{"formula": "defect chalcopyrite HgGa2Se4", "sg": "I-4", "case": "neutral Se-on-Ga antisite (site 2 of 2), 35-atom cell", "xc": "DFT (PBEsol)", "total magnetization of the cell [Bohr magnetons]": 1}
{"formula": "Li2NbBiO6", "sg": "R3", "case": "Zr on the Bi site, 1 in 4", "xc": "DFT (r2SCAN)", "remark": "doubtful", "total magnetization of the cell [Bohr magnetons]": 1}
{"formula": "HfO2", "sg": "P42/nmc", "case": "Cu on the Hf site, 1 in 8", "xc": "DFT (PBEsol)", "total magnetization of the cell [Bohr magnetons]": 3.001, "max. atomic spin moment m_s [Bohr magnetons]": 0.968}
{"formula": "MgZn5O6", "sg": "P3m1", "case": "N substituting for O (site 3 of 6), 16.7% N", "xc": "DFT (PBEsol)", "total magnetization of the cell [Bohr magnetons]": 0.949}
{"formula": "Ba3ZrTi2O9", "sg": "P-3m1", "case": "neutral Ba-site vacancy (site 2 of 2), 30-atom cell", "xc": "DFT (PBEsol)", "remark": "doubtful: the moment doesn't fit the electron count, so bands are partly filled on this k-mesh", "total magnetization of the cell [Bohr magnetons]": 0.936, "max. atomic spin moment m_s [Bohr magnetons]": 0.074}
{"formula": "LiBiCl6", "sg": "R-3", "case": "Zn on the Li site, 1 in 4", "xc": "WC", "remark": "doubtful: the moment doesn't fit the electron count, so bands are partly filled on this k-mesh", "total magnetization of the cell [Bohr magnetons]": 0.892, "max. atomic spin moment m_s [Bohr magnetons]": 0.040}
{"formula": "RbNaHI", "sg": "P4mm", "case": "Te on the I site, 25% Te", "xc": "DFT (PBE)", "total magnetization of the cell [Bohr magnetons]": 1, "max. atomic spin moment m_s [Bohr magnetons]": 0.292}
{"formula": "KLiMnO2", "sg": "C2/m", "case": "neutral O-site vacancy (5-fold site), 30-atom cell", "xc": "RPBE", "remark": "doubtful", "total magnetization of the cell [Bohr magnetons]": 30}